[r²SCAN+rVV10] BaCu2P2Se6 in P-1, #2: electron mass 19° off the [111] direction = 0.24 m0, electron mass 18° off the [11−1] direction = 0.97 m0, electron mass 12° off the [1−10] direction = 4.2 m0
[r²SCAN] Sr2Ca6IrAu in Fm-3m, #225: ε″ (interband, 3 eV) = 3.7, ε″ (interband, 5 eV) = 2.6
[r²SCAN+rVV10] ordered Sn2Se0.5S2.5 in C2/m, #12: elastic constant C44 = 24.0 GPa, elastic constant C55 = 8.2 GPa, elastic constant C66 = 22.1 GPa, elastic constant C15 = -9.2 GPa, elastic constant C25 = -10.3 GPa, elastic constant C35 = -13.5 GPa
[r²SCAN] CrB-type ScGa (remark: metallic, and in good metals electrons carry most of the heat): carrier thermal conductivity at room temperature according to the Wiedemann–Franz law = 21 W/(m·K), K/G = 1.60, longitudinal sound velocity = 5.64 km s⁻¹, transverse sound velocity = 3.30 km s⁻¹, average acoustic velocity = 3.66 km s⁻¹, T_Debye = 402 K, lower limit of lattice thermal conductivity = 0.93 W/(m·K)
[r²SCAN] V2Ni8As in C2/m, #12: PDOS(E_F) of vanadium 3d orbitals per eV per atom of V = 1.28, PDOS(E_F) of nickel 3d orbitals per eV per atom of Ni = 0.77, PDOS(E_F) of arsenic 4s orbitals per eV per atom of As = 0.059, PDOS(E_F) of arsenic 4p orbitals per eV per atom of As = 0.31
[r²SCAN] Ru2NiSi in P4/mmm, #123: Ru 4d orbital occupancy per atom = 7.5, occupied Ru 4d band center relative to the Fermi level = -3.10 eV, Ni 3d orbital occupancy per atom = 8.7, occupied Ni 3d band center relative to the Fermi level = -2.16 eV, Si 3p orbital occupancy per atom = 2.7, occupied Si 3p band center relative to the Fermi level = -4.96 eV
[r²SCAN] ZrNbSi in I4/mmm, #139: Zr 4d orbital occupancy per atom = 3.1, occupied Zr 4d band center relative to the Fermi level = -1.84 eV, Nb 4d orbital occupancy per atom = 4.3, occupied Nb 4d band center relative to the Fermi level = -2.16 eV, Si 3p orbital occupancy per atom = 3.0, occupied Si 3p band center relative to the Fermi level = -2.86 eV
[r²SCAN+rVV10] Nb2PtSe2S4 in C2/m, #12: PDOS(E_F) of platinum 5d orbitals per eV per atom of Pt = 0.14, PDOS(E_F) of niobium 4d orbitals per eV per atom of Nb = 0.29, PDOS(E_F) of selenium 4p orbitals per eV per atom of Se = 0.11, PDOS(E_F) of sulfur 3p orbitals per eV per atom of S = 0.062